Task: estimate the revTPSS result for cubic Ta$_{2}$KCsO$_{6}$ [Fm$\bar{3}$m] (remark: doubtful: it includes the strain energy of another functional's geometry).
Answer: E$_{mix}$ (ref. KTaO$_{3}$ and CsTaO$_{3}$, both Pm$\bar{3}$m) 13.64 meV atom⁻¹